[r²SCAN] ordered Hf₀.₅Zr₀.₅O₂ (space group Pc), oxygen–zirconium divacancy, O site, CN = 1 Hf + 2 Zr, ⟨d⟩ = 2.11 Å, M = 1 μB (q = +1) and 0 μB (q = 0), metastable geometry for q = +1 (remark: such values missed their lab check): effective phonon energy (charge +1, along the +1/0 configuration coordinate) = 26 meV, relaxation energy (charge 0, from the geometry of charge +1) = 1.20 eV, Huang Rhys factor (charge 0, from the geometry of charge +1) = 32, effective phonon energy (charge 0, along the +1/0 configuration coordinate) = 32 meV, emission width at 0 K (electron capture at charge +1) = 0.56 eV
[r²SCAN] monoclinic ZrO₂, Fe replacing Zr, N↑ − N↓ equivalent to 5 μB at q = +1 and 4 μB at q = 0 (remark: the spin is unsure; such values missed their lab check): effective phonon energy (charge +1, along the +1/0 configuration coordinate) = 27 meV, relaxation energy (charge 0, from the geometry of charge +1) = 1.00 eV, Huang Rhys factor (charge 0, from the geometry of charge +1) = 24, effective phonon energy (charge 0, along the +1/0 configuration coordinate) = 35 meV, emission width at 0 K (electron capture at charge +1) = 0.54 eV